DFT results

At the r2SCAN+rVV10 level, an orthorhombic (Pca2_1) Hf0.5Zr0.5O2(001) ferroelectric capacitor with Ta-terminated TaN(111) electrodes at zero bias (8 cation planes thick, ordered alloy, rock-salt TaN strained to fit the film, abrupt single-domain model, polarization counted from cubic fluorite, with 1/2 O removed and 1/2 F added for each outermost cation at its top interface, polarized away from the top interface, at the interface that the polarization points away from) (remark: not checked against measurements) shows an areal density of contacts from the film's Hf to the electrode's Ta of 13.9 per nm², a shortest length of contacts from the film's Hf to the electrode's Ta of 2.99 Å, a mean length of contacts from the film's Hf to the electrode's Ta of 3.55 Å, an areal density of contacts from the film's Zr to the electrode's Ta of 11.4 per nm², a shortest length of contacts from the film's Zr to the electrode's Ta of 3.10 Å and a mean length of contacts from the film's Zr to the electrode's Ta of 3.44 Å.